Compound  System  Method  Remark  Separation of cation layers 7 and 8 (layer 1 at the face with the higher vacuum level) [Å]
t-Hf0.5Zr0.5O2 (112) slab in vacuum (P42/nmc, 8 cation layers)  2 H2O adsorbed on each side of the slab per 37 Å² cell, Hf and Zr on alternating planes, indexed to a 3.6 × 3.6 × 5.2 Å bulk cell  r²SCAN+rVV10  not checked against measurements; it may have no barrier to the lower form; sensitive to the arrangement of H; only metastable  1.670